DFT results

Y₂Ag₃BiSe₆ (C2/m, monoclinic) by DFT-r2SCAN => energy of formation -1.0 eV per atom
NaYTeSe (R3m) by r2SCAN+rVV10 => energy of formation -1.8 eV per atom
LaNiCuIn₂ (P4/nmm, tetragonal) by DFT-r2SCAN => energy of formation -0.4 eV per atom
YNi₆As₄ (P6̄m2, hexagonal) by DFT-r2SCAN => energy of formation -0.5 eV per atom
Ba₄CaAl₅Sn (P6̄m2, hexagonal) by DFT-r2SCAN => energy of formation -0.4 eV per atom
Na₂Tl₂OBr₂ (I4/mmm, tetragonal) by r2SCAN+rVV10 => energy of formation -1.2 eV per atom
HfP2O7 (P21/c) by DFT-r2SCAN => energy of formation -2.9 eV per atom
Ho₇PtI₁₂ (R3̄, rhombohedral) by r2SCAN+rVV10 => energy of formation -1.5 eV per atom
ordered Mg₀.₅Zn₀.₅VO₃ (Cm, monoclinic) by r2SCAN+U => energy of formation -2.4 eV per atom
Y₂OS (P4/nmm, tetragonal) by DFT-r2SCAN => energy of formation -2.7 eV per atom
SbPO2F6 (P-1) by r2SCAN+rVV10 => energy of formation -2.5 eV per atom
MgCrSi2O6 (P21/c) by r2SCAN+U => energy of formation -2.8 eV per atom
BaCuAu (P-6m2) by DFT-r2SCAN => energy of formation -0.5 eV per atom
NaSnMoF₆ (P3̄1c, trigonal) by r2SCAN+U => energy of formation -2.7 eV per atom
Ag₂Zn₂Mo₃O₁₂ (P1, triclinic) by DFT-r2SCAN => energy of formation -1.7 eV per atom
Ca2Cd2Sb3 (C2/m) by r2SCAN+rVV10 => energy of formation -0.7 eV per atom